First-principles data

monoclinic InAlB6P4Sb4 [Cm]; GGA-PBE; mean distance from In to its nearest neighbour: 2.354 Å; mean distance from Al to its nearest neighbour: 2.244 Å